We ran SevenNet-l3i5 (machine-learned potential) on the (110) facet of TiTaSi₄ (No. 22) (film 8.2 angstroms in thickness) and found that its specific surface energy is 2.29 J m⁻². We ran r2SCAN+rVV10 on the (100) surface of CoNi2Si6 (Immm) (3.8 Å film) and found that its specific surface energy is 1.80 J m⁻². We ran LDA on the (001) surface of rock-salt TiN (Fm-3m) (6.3 Å film) and found that its specific surface energy is 1.68 J m⁻². We ran rev-vdW-DF2 on the (001) facet of orthorhombic PtSi (No. 62) (film 11.8 angstroms in thickness) (remark: doubtful: it includes the strain energy of another functional's geometry) and found that its specific surface energy is 1.73 J m⁻². When the (100) facet of ordered Al₀.₅Ga₀.₅N (No. 115) (film 4.7 angstroms in thickness) is calculated with r2SCAN, the specific surface energy is 2.35 J m⁻². When the (100) facet of SrPd₂As₂ (No. 139) (film 4.4 angstroms in thickness) is calculated with r2SCAN, the specific surface energy is 0.76 J m⁻². We ran MACE-MPA-0 (machine-learned potential) on the (010) facet of Ni₃In₂Sb₂ (No. 8) (film 8.1 angstroms in thickness) and found that its specific surface energy is 0.85 J m⁻². We ran PBE on the (100) facet of VTaO₄ (No. 65) (film 13.2 angstroms in thickness) and found that its specific surface energy is 0.85 J m⁻². We ran PBEsol on the (112̄0) facet of CsKPtCl₃Br₃ (No. 160) (film 15.0 angstroms in thickness) (remark: doubtful: it includes the strain energy of another functional's geometry) and found that its specific surface energy is 0.11 J m⁻². We ran PBE+D3 on the (010) facet of GeSi₂N₄ (No. 11) (film 7.4 angstroms in thickness) (remark: doubtful: it includes the strain energy of another functional's geometry) and found that its specific surface energy is 2.70 J m⁻². When the (100) facet of WRuO₄ (No. 65) (film 3.4 angstroms in thickness) is calculated with PBE, the specific surface energy is 1.90 J m⁻². We ran PBE on the (101̄0) facet of NiAs-type CrTe (film 10.5 angstroms in thickness) (remark: doubtful: it includes the strain energy of another functional's geometry) and found that its specific surface energy is 0.40 J m⁻².